Within r²SCAN with HSE06's shift, amorphous Zr59Hf27Y14 oxynitride with 50% N (remark: a learned potential made the glass) is found to have a calculated optical band gap E_g from the Tauc plot of 3.08 eV and a refractive index at 633 nm of 2.553.
Within r²SCAN with HSE06's shift, a-Se0.4Ge0.38Te0.22 (remark: a learned potential made the glass) is found to have a refractive index at 1550 nm of 3.250.
a-Se0.54Ge0.3Ga0.09Si0.07 was studied in r²SCAN+D3 (remark: a learned potential made the glass), where its energy of formation (E_form) equals -0.267 eV atom⁻¹.
Within r²SCAN with HSE06's shift, a-Te0.75In0.17Se0.08 (remark: a learned potential made the glass) is found to have a refractive index at 1550 nm of 4.294.
a-Se0.5Te0.35Ge0.15 was studied in r²SCAN with HSE06's shift (remark: a learned potential made the glass), where its refractive index at 1550 nm equals 3.211.
Within HSE, a-Se0.46Ge0.37Sb0.1Si0.07 (remark: a learned potential made the glass) is found to have a calculated E_gap (excl. tail states) of 1.74 eV.
Within r²SCAN+rVV10, a-Si0.42Al0.34Mg0.24O1.59 (remark: a learned potential made the glass) is found to have a density (d) of 2.753 g cm⁻³, an elastic modulus of 99.7 GPa, an average cation CN of 4.34, a mean bond distance of 1.801 Å and a formation energy relative to the pure elements of -3.04 eV atom⁻¹.
Within r²SCAN, a-Si0.64Ca0.36O1.64 (remark: a learned potential made the glass) is found to have a DC dielectric constant of 6.98.